First-principles data

Q: What does DD-PBE0 on HSE06 geometries give for Mg on the Ge site in hexagonal GeO2 (charge -1, spin 1/2, about C2 symmetry, nucleus: O with 2 Ge at 1.74 to 1.75 Å, 2.93 Å from the atom with the most spin, mean of 2 alike)?
A: The ¹⁷O A_iso is 0.84 MHz, the anisotropic ¹⁷O hyperfine coupling constant b (A∥ = a + 2b) is -3.10 MHz, the ¹⁷O NQCC is -7.78 MHz and the atomic spin population (Voronoi partitioning) is 0.015 electrons.

Q: What does r2SCAN on HSE06 geometries give for Sb on the Hf site in zircon-type HfSiO4 (charge 0, spin 1/2, about D2d symmetry, nucleus: O with 1 Si at 1.62 Å and 2 Hf at 2.11 to 2.27 Å, 4.54 Å from the atom with the most spin, mean of 4 alike) (remark: this charge is never the stable one; in a test radical the isotropic part was over 25% off the all-electron value)?
A: The ¹⁷O A_iso is -7.91 MHz and the anisotropic ¹⁷O hyperfine coupling constant b (A∥ = a + 2b) is -2.00 MHz.

Q: What does r2SCAN on HSE06 geometries give for Sn on Hf's site next to interstitial N in monoclinic HfO2 in P21/c (charge 0, spin 1/2, about C1 symmetry, nucleus: O with 3 Hf at 2.09 to 2.18 Å, 2.59 Å from the atom with the most spin) (remark: in a test radical the isotropic part was over 25% off the all-electron value)?
A: The ¹⁷O A_iso is -9.38 MHz and the anisotropic ¹⁷O hyperfine coupling constant b (A∥ = a + 2b) is -4.78 MHz.

Q: What does PBEsol on HSE06 geometries give for Fe on Ga's site next to Zn on Ga's site in beta-Ga2O3 in C2/m (charge 0, spin 2, on the Ga site with 4 O at a mean 1.84 Å and the Ga site with 6 O at a mean 2.00 Å, about C1 symmetry, nucleus: O with 2 Ga at 1.85 to 1.86 Å and 1 Fe at 1.92 Å, 1.92 Å from the atom with the most spin)?
A: The ¹⁷O A_iso is -14.0 MHz, the anisotropic ¹⁷O hyperfine coupling constant b (A∥ = a + 2b) is 2.01 MHz, the ¹⁷O NQCC is 5.92 MHz and the atomic spin population (Voronoi partitioning) is 0.114 electrons.

Q: What does PBEsol on HSE06 geometries give for Hf on Zr's site next to interstitial O in monoclinic ZrO2 in P21/c (charge -1, spin 1/2, about C1 symmetry, nucleus: O with 2 O at 2.04 to 2.33 Å and 3 Zr at 2.11 to 2.35 Å, part of the defect and with the most spin) (remark: this charge is never the stable one)?
A: The ¹⁷O A_iso is -36.2 MHz, the anisotropic ¹⁷O hyperfine coupling constant b (A∥ = a + 2b) is -83.8 MHz, the ¹⁷O NQCC is -6.99 MHz and the atomic spin population (Voronoi partitioning) is 0.532 electrons.

Task: estimate the DFT-HSE06 result for B on Si's site next to interstitial Na in α-quartz SiO2 in P3221 (charge -1, spin 1/2, about C1 symmetry, nucleus: O with 2 Si at 1.60 to 1.75 Å and 1 Na at 2.23 Å, 1.75 Å from the atom with the most spin) (remark: this charge is never the stable one).
Answer: ¹⁷O A_iso -165 MHz, anisotropic ¹⁷O hyperfine coupling constant b (A∥ = a + 2b) -15.3 MHz, ¹⁷O NQCC -4.75 MHz, asymmetry parameter of the electric-field-gradient (EFG) tensor 0.51, atomic spin population (Voronoi partitioning) 0.128 electrons and spin-up minus spin-down s occupation in the atom's PAW sphere 0.018 electrons

Q: What does r2SCAN on HSE06 geometries give for the Ge–Ge complex (Ge_Y–Ge_Y) in cubic Y2O3 (charge +1, spin 1/2, on the Y site with 6 O at a mean 2.28 Å and the Y site with 6 O at a mean 2.28 Å, about C1 symmetry, nucleus: O with 1 Ge at 1.89 Å and 3 Y at 2.37 to 2.47 Å, 1.89 Å from the atom with the most spin) (remark: this charge is never the stable one; in a test radical the isotropic part was over 25% off the all-electron value)?
A: The ¹⁷O A_iso is -65.5 MHz and the anisotropic ¹⁷O hyperfine coupling constant b (A∥ = a + 2b) is -16.6 MHz.

Task: estimate the r2SCAN on HSE06 geometries result for Cl on O's site next to Si on Al's site in alpha-Al2O3 in R-3c (charge -1, spin 1/2, about C1 symmetry, nucleus: O with 3 Al at 1.83 to 1.94 Å and 1 Si at 1.84 Å, 1.84 Å from the atom with the most spin) (remark: in a test radical the isotropic part was over 25% off the all-electron value).
Answer: ¹⁷O A_iso -61.1 MHz and anisotropic ¹⁷O hyperfine coupling constant b (A∥ = a + 2b) -9.72 MHz

Task: estimate the PBEsol on HSE06 geometries result for the Ag–N complex (Ag_Zn–N_O) in zinc oxide (ZnO) (charge +1, spin 1/2, about Cs symmetry, nucleus: O with 4 Zn at 1.94 to 1.98 Å, 4.08 Å from the atom with the most spin, mean of 2 alike) (remark: this charge is never the stable one; the ground state is unsure).
Answer: ¹⁷O A_iso 2.29 MHz, anisotropic ¹⁷O hyperfine coupling constant b (A∥ = a + 2b) 0.62 MHz, ¹⁷O NQCC -0.60 MHz and atomic spin population (Voronoi partitioning) -0.004 electrons

Q: What does DFT-HSE06 give for N on O's site next to Si on La's site in hexagonal La2O3 in P-3m1 (charge +1, spin 1/2, on the O site with 6 La at a mean 2.73 Å, about Cs symmetry, nucleus: O with 4 La at 2.35 to 2.49 Å, 4.73 Å from the atom with the most spin) (remark: this charge is never the stable one)?
A: The ¹⁷O A_iso is -9.19 MHz, the anisotropic ¹⁷O hyperfine coupling constant b (A∥ = a + 2b) is -3.14 MHz, the ¹⁷O NQCC is -0.75 MHz, the asymmetry parameter of the electric-field-gradient (EFG) tensor is 0.73, the atomic spin population (Voronoi partitioning) is 0.019 electrons and the spin-up minus spin-down s occupation in the atom's PAW sphere is 0.001 electrons.

Q: What does r2SCAN on HSE06 geometries give for the Sc–Sc complex (Sc_Mg–Sc_Mg) in magnesium oxide (MgO) (charge 0, spin 1, about D2h symmetry, nucleus: O with 6 Mg at 2.08 to 2.11 Å, 4.67 Å from the atom with the most spin, mean of 4 alike) (remark: in a test radical the isotropic part was over 25% off the all-electron value)?
A: The ¹⁷O A_iso is -0.53 MHz and the anisotropic ¹⁷O hyperfine coupling constant b (A∥ = a + 2b) is -0.12 MHz.

Task: estimate the r2SCAN on HSE06 geometries result for Pt on the Hf site in ordered Hf0.5Zr0.5O2 in Pc (polar orthorhombic phase, Hf and Zr in alternate (001) planes, charge -3, spin 1/2, about C1 symmetry, nucleus: O with 2 Zr at 2.08 to 2.13 Å and 1 Hf at 2.14 Å, 2.71 Å from the atom with the most spin) (remark: this charge is never the stable one; in a test radical the isotropic part was over 25% off the all-electron value).
Answer: ¹⁷O A_iso -9.38 MHz and anisotropic ¹⁷O hyperfine coupling constant b (A∥ = a + 2b) -1.35 MHz

Q: What does r2SCAN on HSE06 geometries give for Co on the Ti site in rutile TiO2 (charge +2, spin 3/2, about Cs symmetry, nucleus: O with 3 Ti at 1.87 to 2.14 Å, 2.72 Å from the atom with the most spin) (remark: a lower, rearranged state exists; in a test radical the isotropic part was over 25% off the all-electron value)?
A: The ¹⁷O A_iso is -3.77 MHz and the anisotropic ¹⁷O hyperfine coupling constant b (A∥ = a + 2b) is 1.72 MHz.